Simulation summary

* NiTa2O6 (P42/mnm), Pb substituting for Ni, 1 in 4: PBEsol+DMFT largest lasting moment of a d shell in the paramagnet 1.881 μB, largest instantaneous moment of a d shell 1.918 μB
* Cr-Rh compound CrRh₇ (Fm3̄m): PBEsol+DMFT (remark: doubtful: differences from other cells or methods may come from unequal k-meshes, smearings or other settings) largest lasting moment of a d shell in the paramagnet 2.302 μB, largest instantaneous moment of a d shell 2.981 μB
* Ti₄Fe₂As₃ (titanium iron arsenide) (Amm2), (010) facet, d_slab = 11.1 Å: PBEsol+DMFT largest lasting moment of a d shell in the paramagnet 2.283 μB, largest instantaneous moment of a d shell 2.571 μB
* Fe-Co-Pt compound FeCoPt₂ (I4/mmm), (100) facet, d_slab = 5.7 Å: PBEsol+DMFT largest lasting moment of a d shell in the paramagnet 2.934 μB, largest instantaneous moment of a d shell 3.057 μB